{"compound": "Nb", "space_group": "Im-3m", "system": "Fe solute substituting for Nb at the edge dislocation with Burgers vector 1/2⟨111⟩, slip vector 1/2⟨111⟩ on (110), line sense along ⟨112⟩, one defect per 8.0 Å of dislocation length", "method": "PBEsol", "nearest-neighbor distance of Fe at the dislocation core [Å]": 2.39, "Löwdin atomic charge of Fe at the dislocation core [e]": 0.34, "distance from the dislocation core center to the most stable site [Å]": 0.9, "excess Voronoi volume of the lowest-energy site, evaluated in the undecorated dislocation core [%]": -3.1}